## KAg2PCl6 in R3
PET-MAD-S 1.6 (machine-learned potential) results
remark: without LO-TO splitting
highest-frequency Γ mode without LO–TO splitting: 386 cm-1

## strontium yttrium niobate (Sr₂YNbO₆) in P2₁/c, under 8 GPa
DFT (PBEsol) results
remark: doubtful
hole effective mass (harmonic mean over directions): 3.220 m0

## Nb1 S5 Te1 W2 in Cm, (010) plane strained biaxially by -1.5%, remaining dimensions unchanged
r2SCAN+D3(BJ) results
calculated bandgap: 0.00 eV

## Mn1 O6 S1 Sr1 in P312
SevenNet-l3i5 (machine-learned potential) results
stiffness matrix element C44: 35.72 GPa
Poisson's ratio from the Hill-averaged bulk and shear moduli: 0.299
polycrystalline P-wave velocity: 6.329 km/s
polycrystalline transverse sound velocity: 3.388 km/s
Debye temperature (elastic): 487.4 K